C14H20O8 (C2); r2SCAN+rVV10 shifted to the HSE06 gap; refractive index at 589 nm (along b) 1.55; refractive index at 589 nm (at 36° from a) 1.59; refractive index at 589 nm (at 32° from c) 1.60